Calculated properties

HSE06+D3(BJ) run on S vacancy decorated with 2 F atoms in the interfacial region of amorphous Al2O3 on monolayer MoS2, 1.5 Å from interface 1, on the MoS2 monolayer side (remark: one site in one model; includes a wider rearrangement of the stack; an unsure charge correction; its depth differs with its charge; this method missed its lab check) finished: transition level above valence band of monolayer MoS2 (-1/-2) = 2.07 eV
TASK run on S_O near the amorphous HfO2/MoS2 monolayer heterointerface, within a-HfO2, 5.5 Å beyond interface 2, first shell of 3 Hf (remark: one site in one model; a metastable level in HSE06; the same calculation in HSE06 missed its lab check) finished: transition level above valence band of monolayer MoS2 (+1/0) = 0.79 eV
TASK run on interstitial hydrogen close to the interface of a-SiO2 on 1L MoS2, 0.4 Å deep on the ML MoS2 side of interface 1, +1 charge state bonded to 1 O, -1 charge state bonded to 1 H (remark: one site in one model; includes a wider rearrangement of the stack; the defect moves or rebonds away from this site; its depth differs with its charge; the same calculation in HSE06 missed its lab check) finished: transition level above valence band of monolayer MoS2 (+1/-1) = 1.03 eV
HISS run on V_S+H near the h-BN/1L-MoS2 interface, 1.5 Å from interface 1, on the MoS2 monolayer side (remark: one site in one model; one charge is only metastable; includes a wider rearrangement of the stack; the same calculation in HSE06 missed its lab check) finished: transition level above valence band of monolayer MoS2 (-1/-2) = 2.73 eV